Compound  System  Theory  Remark  Result
a-InGaZnO$_{4}$ at a low density of 4.75 g/cm³  O atom (bonded to 2 In, 1 Ga and 1 Zn; to 2 In and 1 Ga without the defect; 3.99 Å from the defect) at interstitial H (charge +1; as a hydroxyl; nearest metals Zn at 2.4 Å, In at 2.5 Å, Zn at 2.6 Å, Ga at 3.3 Å and Ga at 3.7 Å)  LAK on r²SCAN geometries  such values missed their lab check; a learned potential made the glass  ¹⁷O quadrupolar coupling constant C_Q 2.14 MHz
α-cristobalite SiO2(101) with 4.9 NH2 per nm²  band of the antisymmetric deformation of CH3 bonded to N (mixed with the antisymmetric deformation of CH3 bonded to C; 6 modes per cell) at the reacting site after the step N-H* + Hf(NEtMe)4 → N-Hf(NEtMe)3* + HNEtMe, 1.6 nm² cell  rev-vdW-DF2  not checked against measurements; one of several forms of this termination; the product may have lower forms  surface-normal component of the infrared intensity per cell 7.0 km/mol
S-covered Ru(0001) at a coverage of 7.9 S atoms/nm², starting from the clean surface  reaction S(g) → S(surface), 0.76 nm² cell  rev-vdW-DF2//r²SCAN+rVV10  r2SCAN+rVV10 missed its lab check  average ΔE of reaction over the coverage range from zero to the present coverage -5.47 eV